Calculated properties

With rev-vdW-DF2, we obtain for an adlayer of Cp on Si-terminated hexagonal MoSi2(10-11) (1.78 nm² of surface per periodic cell) (remark: not checked against measurements; lies above a mixture of thinner and denser layers in rev-vdW-DF2) a mean formation energy per adsorbate (1.1 per nm², against CH4(g) and H2(g)) of 5.49 eV.
With r2SCAN-D4//ωB97X-D3(BJ), we obtain for the gas-phase ion-pair formation e⁻ + Ir(PF3)3 → Ir(PF3)2⁺ + PF3⁻ + e⁻ (remark: not checked against measurements) a thermochemical threshold energy at 0 K of 9.79 eV.
With one-shot HSE06 on r2SCAN+rVV10 orbitals and geometries, we obtain for a freestanding (111)-oriented Hf0.5Zr0.5O2 thin film 5 cation layers thick, cut from the ferroelectric orthorhombic Pca2_1 phase (1×2 slab, polar along c, layer-by-layer Hf/Zr ordering, each 91 Å² cell carrying 1 added OH⁻ on its positive face and as many H⁺ on its negative face) (remark: not checked against measurements) an energy of the crystal that it was cut from relative to the bulk monoclinic (P21/c) phase of 66.1 meV per cation.
Calculations on polar orthorhombic (Pca21) HfO2 with La on 12.5% of the cation sites and compensating vacancies on 3.12% of the O sites ((001) film at -2% biaxial strain, one quasi-random Hf28La4O62 cell, single domain, axis 1 the long one and 3 along the polarization as counted from fluorite) with r2SCAN+rVV10 (remark: not checked against measurements; the polar phase is strongly distorted) yield a piezoelectric constant d33,f of a clamped film (along its normal) of 0.58 pm/V.
With DD-RSH-CAM, we obtain for the Mo_Si defect in 4H-silicon carbide (at the 2a Wyckoff position with 4 C nearest neighbours, average distance 1.88 Å) a distance from the Mo atom to its nearest neighbour, C (charge -1) of 2.04 Å and a displacement of the Mo atom from the lattice site (charge -1) of 0.08 Å.
With r2SCAN + Landauer transport, we obtain for the sulfur-containing Σ = 7 (321)[-111] symmetrical tilt boundary in face-centred cubic Rh (sitting substitutionally on Rh positions, solute excess counted as 3.7 solute atoms per nm²) (remark: this method missed its lab check on pure metals' clean boundaries; the solute changed the boundary's structure; may not be converged) a specific resistance added to the clean boundary's of 0.047 fΩ m², a specific resistance of 0.551 fΩ m², a mean electron reflection probability of 56.0 % and a Landauer conductance per area of 1.017 ×10¹⁵ S/m².
With r²SCAN, we obtain for a Ga atom (bonded to 4 O; 3.97 Å from the defect) at an O vacancy holding two H (charge 0; as two H on metals; the missing O was bonded to 3 Ga; nearest metals Ga at 1.9 Å, Ga at 2.0 Å, Ga at 2.4 Å, Ga at 3.3 Å and Ga at 3.4 Å) in amorphous Ga-Zn oxide (Ga:Zn = 2:1) (remark: not checked against measurements; a learned potential made the glass; with the core hole its sign may differ) an initial-state Ga 1s binding-energy shift (relative to its element's mean in the defect-free film) of 0.23 eV and an initial-state Ga 1s binding-energy shift (relative to the same atom without the defect) of -0.07 eV.
With r2SCAN+rVV10, we obtain for wurtzite-type GaN with zinc substituted on 16.7% and tantalum on 8.33% of the cation sites (zero external stress, random alloy modelled by one Ga36Zn8Ta4N48 SQS, no domain walls) (remark: not checked against measurements) a piezoelectric constant e33 of 0.90 C/m², a piezoelectric constant e31 of -0.37 C/m², a piezoelectric constant e15 of -0.25 C/m² and a piezoelectric constant e31,f of a clamped film of -0.65 C/m².
Calculations on the aqueous cleavage of the Ge-S bond of GeH2(OH)-SGeH3 (a cluster model of GeS2) by OH⁻ (3 further explicit waters, etchant at 1 mol/L, associative path) with ωB97M-V/C-PCM//B3LYP-D4 (remark: this method missed its lab check) yield a Gibbs energy of the reactant complex relative to the separated reactants (25 °C) of 0.6 kJ/mol, a Gibbs energy of the first transition state relative to the separated reactants (Ge-O forms and H transfer, 25 °C) of 29.3 kJ/mol, a Gibbs energy of the intermediate relative to the separated reactants (adduct, 25 °C) of -7.0 kJ/mol and a Gibbs energy of the product complex relative to the separated reactants (25 °C) of -22.3 kJ/mol.
With LAK on r2SCAN geometries, we obtain for InGaZnO4 (R3m) with Ge on 25% of the Ga sites (3.1×10²¹ cm⁻³) (crystal with Ga and Zn in separate layers, periodic array of neutral dopants, at the undoped r2SCAN lattice, no spin-orbit coupling) (remark: not checked against measurements) a Fermi level above the conduction band edge (undoped host with as many electrons in rigid bands) of 1.952 eV and a density of states at the Fermi level (undoped host with as many electrons in rigid bands) of 3.4e+21 per eV per cm³.
Calculations on the aqueous cleavage of the Si-O bond of Si(CH(CH3)2)(OH)2-OSiH3 (a cluster model of a low-k film or a silane's monolayer) by OH⁻ (explicit solvation by 3 further H2O, 1 mol dm⁻³ etchant, by an associative mechanism) with r2SCAN-D4/SMD//B3LYP-D4 (remark: this method missed its lab check) yield a Gibbs energy barrier at 25 °C (largest rise from the reactants or any minimum reached first) of 60.6 kJ/mol and a log10 of the Eyring rate per bond in s⁻¹ (25 °C, 1 mol/L of etchant) of 2.2.
Calculations on gaseous [Ga(OEt)3]2 with PBE0-D3(BJ) yield a dipole moment of 0.68 D, a HOMO energy of -7.45 eV, a theoretical HOMO-LUMO gap of 7.15 eV, a zero-point energy of 1113.8 kJ/mol, a standard entropy at 298 K of 798 J/(mol K) and a harmonic wavenumber of the strongest infrared band of 1148 cm-1.